Formula; Space group; Theory; Result
Ag2 Hf1 S1 Se2; Cmc2_1; HSE06; calculated energy band gap 1.83 eV
vanadium telluride (V5Te4); C2/m; r2SCAN; B_0 50 GPa